RPBE predicts that CsCl-type CoAl has a volume of 12 Å³ per atom.
PET-OMat-S (machine-learned potential) gives Sr₂ZrVO₆ in P4/mmm an elastic constant C44 of 81.88 GPa.